DFT results

- 4H-silicon carbide, B_{Si}–Cl_{C} center, 4H polytype, charge -1, spin 1/2, on the hexagonal site of C and the quasi-cubic site of Si, about C1 symmetry, nucleus: C with 4 Si at 1.83 to 1.90 Å, 1.83 Å from the atom with the most spin: DD-PBE0 on HSE06 geometries isotropic ¹³C hyperfine coupling constant 21.7 MHz, anisotropic ¹³C HFC A_aniso (A∥ = A_iso + 2A_aniso) 2.19 MHz, net unpaired spin inside the atomic Voronoi polyhedron 0.033 electrons
- C in Fd-3m, Mg on C's site next to a vacancy of C, charge +1, spin 3/2, about C2h symmetry, nucleus: C with 4 C at 1.53 to 1.54 Å, 2.41 Å from the atom with the most spin, mean of 4 alike: r2SCAN on HSE06 geometries (remark: a state with opposed spins is lower; the ground state is unsure; in a test radical the isotropic part was over 25% off the all-electron value) isotropic ¹³C hyperfine coupling constant 9.52 MHz, anisotropic ¹³C HFC A_aniso (A∥ = A_iso + 2A_aniso) 1.88 MHz